DFT results

r²SCAN run on epsilon-Ag3Sn finished: plasma energy = 6.6 eV, root mean square Fermi speed = 1.11 ×10⁶ m/s, states of both spins at Fermi level = 0.26 per eV per atom, electron phonon coupling lambda = 0.35, transport electron phonon coupling = 0.35, phonon energy below which half of the transport coupling lies = 9.0 meV
r²SCAN run on MgZr4Rh (No. 123) finished: plasma energy = 3.5 eV, root mean square Fermi speed = 0.39 ×10⁶ m/s, states of both spins at Fermi level = 0.67 per eV per atom, electron phonon coupling lambda = 0.45, transport electron phonon coupling = 0.46, phonon energy below which half of the transport coupling lies = 12 meV
GGA-PBEsol run on EuAg4In8 (No. 139) finished: plasma energy (carriers by spin, each) = 3.1 eV, states at Fermi level (carriers by spin, each) = 0.18 per eV per atom, electron phonon coupling lambda (carriers by spin, each) = 0.40, transport electron phonon coupling (carriers by spin, each) = 0.41
GGA-PBEsol run on Mn3Sn2 (Pnma) finished: plasma energy (carriers by spin, majority) = 1.4 eV, states at Fermi level (carriers by spin, majority) = 0.30 per eV per atom, electron phonon coupling lambda (carriers by spin, majority) = 0.28, transport electron phonon coupling (carriers by spin, majority) = 0.27, plasma energy (carriers by spin, minority) = 1.2 eV, states at Fermi level (carriers by spin, minority) = 0.45 per eV per atom
GGA-PBEsol run on EuIr2 (No. 227) finished: plasma energy (carriers by spin, majority) = 2.2 eV, states at Fermi level (carriers by spin, majority) = 1.45 per eV per atom, electron phonon coupling lambda (carriers by spin, majority) = 0.71, transport electron phonon coupling (carriers by spin, majority) = 0.76, plasma energy (carriers by spin, minority) = 2.5 eV, states at Fermi level (carriers by spin, minority) = 0.23 per eV per atom
r²SCAN run on La8As4Se3S (No. 166) finished: plasma energy (a) = 4.0 eV, plasma energy (c) = 3.9 eV
PBEsol+SOC run on Ba2IrO3 (No. 71) finished: plasma energy = 2.9 eV, root mean square Fermi speed = 0.42 ×10⁶ m/s, states of both spins at Fermi level = 0.31 per eV per atom, electron phonon coupling lambda = 0.10, transport electron phonon coupling = 0.13, phonon energy below which half of the transport coupling lies = 21 meV
GGA-PBEsol run on Sr3MnN3 (No. 176) finished: plasma energy (carriers by spin, majority) = 1.4 eV, states at Fermi level (carriers by spin, majority) = 0.68 per eV per atom, electron phonon coupling lambda (carriers by spin, majority) = 1.30, transport electron phonon coupling (carriers by spin, majority) = 1.41, plasma energy (carriers by spin, minority) = 0.80 eV, states at Fermi level (carriers by spin, minority) = 0.08 per eV per atom
r²SCAN run on Ti5S4 (I4/m) finished: plasma energy = 2.4 eV, root mean square Fermi speed = 0.19 ×10⁶ m/s, coupling weighted logarithmic mean phonon energy = 24 meV, coupling weighted root mean square phonon energy = 28 meV, lambda times mean square phonon energy = 600 meV², phonon energy below which half of lambda lies = 24 meV
GGA-PBEsol run on Mo2MnB2 (P4/mbm) finished: plasma energy (carriers by spin, each) = 2.2 eV, states at Fermi level (carriers by spin, each) = 0.23 per eV per atom, electron phonon coupling lambda (carriers by spin, each) = 0.37, transport electron phonon coupling (carriers by spin, each) = 0.36
r²SCAN run on Sc2MgRh4In (P4/mmm) finished: plasma energy (a) = 4.3 eV, plasma energy (c) = 4.4 eV
r²SCAN run on Y4ZnS3 (No. 139) finished: plasma energy = 2.5 eV, root mean square Fermi speed = 0.43 ×10⁶ m/s, coupling weighted logarithmic mean phonon energy = 19 meV, coupling weighted root mean square phonon energy = 22 meV, lambda times mean square phonon energy = 90 meV², phonon energy below which half of lambda lies = 18 meV
PBEsol+SOC run on YPtSn (No. 189) finished: plasma energy (a) = 2.1 eV, plasma energy (c) = 3.8 eV
r²SCAN run on ErNiGa4 (No. 63) finished: plasma energy (a) = 5.7 eV, plasma energy (b) = 3.7 eV, plasma energy (c) = 5.1 eV
PBEsol+SOC run on HfSb (No. 198) finished: plasma energy = 3.9 eV, root mean square Fermi speed = 0.55 ×10⁶ m/s, states of both spins at Fermi level = 0.41 per eV per atom, electron phonon coupling lambda = 0.26, transport electron phonon coupling = 0.27, phonon energy below which half of the transport coupling lies = 14 meV
r²SCAN run on B2 WMo finished: plasma energy = 7.4 eV, root mean square Fermi speed = 0.81 ×10⁶ m/s, states of both spins at Fermi level = 0.51 per eV per atom, electron phonon coupling lambda = 0.34, transport electron phonon coupling = 0.31, phonon energy below which half of the transport coupling lies = 23 meV